Calculated properties

Calculations on Se₄TiV₂ in C2/m, no. 12 with r2SCAN yield a total magnetic moment per atom of 0.00 μB/atom.
Calculations on N₂SiTi₃ in P6₃/mmc, no. 194 with the RPA on the volume (on r2SCAN's orbitals) yield a RPA equilibrium volume of 11.35 Å^3/atom.
With r2SCAN+D4, we obtain for ordered SiTe₀.₂₅S₀.₇₅ in P1̄, no. 2 a mean atomic volume of 21.4 Å^3/atom.
With r2SCAN+U (on a learned potential's structures, which DFT didn't relax again where its forces were small, with any size correction from that potential's own relaxations), we obtain for orthorhombic manganese(II) orthovanadate an E_m (H_i, 3D) of 0.938 eV.
Calculations on CdCsP in P6₃/mmc, no. 194 with r2SCAN yield a mean atomic volume of 32.7 Å^3/atom.
With r2SCAN, we obtain for a (110) slab of Nb₄Sb₂VZn in I4/mcm, no. 140 a surface formation energy of 1.57 J m⁻².
Calculations on the (110) surface of Bi3GaO6 in Cmc21 with the study of adsorption in HSE06+D4 (starting from r2SCAN's structures) yield an E_ads of OH (HSE06+D4) of 1.334 eV.
Calculations on α-NaFeO2-type HfN₂Sr in R3̄m, no. 166 with r2SCAN yield a bulk modulus K of 168 GPa.
With HSE06, we obtain for ordered Mg₀.₅Cd₀.₅S in P4̄m2, no. 115 a mean atomic volume of 24.0 Å^3/atom.
Calculations on AgBiGeTe3 in Imm2 with r2SCAN+rVV10 yield a mass density of 7.55 g cm⁻³, an energy above the convex hull of competing phases of 64 meV per atom, a cohesive energy of 2.96 eV per atom and a DOS at E_F of 0.04 per eV per atom.
With r2SCAN, we obtain for a (210) slab of β′-AgZn a work function of 4.39 eV.
Calculations on IrNiZr₄ in I422, no. 97 with r2SCAN yield a bulk modulus K of 133 GPa.